First-principles data

(110)-oriented SrCuGe surface (space group I4_1md, #109), thickness t = 4.6 Å; HSEsol; work function: 2.7 eV
Ir4CuGa3 (space group I4/mmm), (100) surface, 8.5 Å film; HSE06; work function: 5.0 eV
Y2RuCo, (110) film, about 7 Å thick, with Pt for the outermost Co; LDA (remark: doubtful); work function: 3.6 eV
FeIrB, thin film exposing the (100) face, film thickness ~8 Å, plane indexed on the ordered lattice, Ru replacing the outermost Fe atoms; PBEsol; work function: 5.0 eV
(001)-oriented Co5Ni2 surface (space group C2/m, #12), thickness t = 16.2 Å; r2SCAN+rVV10; work function: 4.3 eV
RhPdAs, thin film exposing the (10-10) face, ~11 Å thick, indexed on the ordered crystal's axes; PBEsol; work function: 4.8 eV
(100)-oriented LaAu2Ag2 surface (space group I4/mmm, #139), thickness t = 4.0 Å; WC; work function: 3.8 eV
Ta10Nb, thin film exposing the (001) face, slab thickness ca. 7 Å, Miller indices {510} in the underlying cubic lattice, W substitution at the outermost Ta positions; r²SCAN; work function: 3.9 eV